formula  system  functional  remark  initial-state Zr 3d core-level binding energy shift relative to the pristine crystal for an atom 2.8 Å from the defect center [eV]  initial-state Zr 3d core-level binding energy shift relative to the pristine crystal for an atom 3.1 Å from the defect center [eV]  initial-state Zr 3d core-level binding energy shift relative to the pristine crystal for an atom 4.0 Å from the defect center [eV]  initial-state Zr 3d core-level binding energy shift relative to the pristine crystal for an atom 4.4 Å from the defect center [eV]
monoclinic O$_2$Zr  Ge–Ge defect pair (Ge$_{\mathrm{Zr}}$–Ge$_{\mathrm{Zr}}$), charge -2  r2SCAN  such values missed their lab check, which had only other elements  -0.25  -0.44  -0.50  -0.48